First-principles data

[r2SCAN meta-GGA] ordered Ga0.5Al0.5P0.5As0.5 [R3m, No. 160], neutral missing As atom (V_As), 28-atom cell: average nearest-neighbor outward relaxation at the defect site = -0.245 angstrom, largest atomic shift in the host crystal = 0.314 angstrom
[DFT-LDA] MgCuO2 [I41/amd], neutral Cu vacancy, 32-atom cell: average nearest-neighbor outward relaxation at the defect site = 0.163 angstrom, largest atomic shift in the host crystal = 0.183 angstrom
[DFT (PBEsol)] monoclinic lithium metaborate, neutral missing Li atom (V_Li), 32-atom cell: average nearest-neighbor outward relaxation at the defect site = 0.115 angstrom, largest atomic shift in the host crystal = 0.290 angstrom
[DFT (PBE)] Li2GeTeO6 [R3, No. 146], neutral missing Te atom (V_Te), 40-atom cell: average nearest-neighbor outward relaxation at the defect site = 0.230 angstrom, largest atomic shift in the host crystal = 0.428 angstrom